Calculations on InBN2 (space group P3m1) with DFT (LDA) yield a hole eff. mass (directional harmonic avg.) of 0.396 mₑ.
Calculations on TiLi2SiO5 (space group P4/nmm) (+0.75% biaxial strain in the (001) plane) with DFT (r2SCAN) yield a hole eff. mass (directional harmonic avg.) of 1.505 mₑ, an E_strain of 0.716 meV per atom and an average in-plane stress (tensile positive) of 1.762 GPa.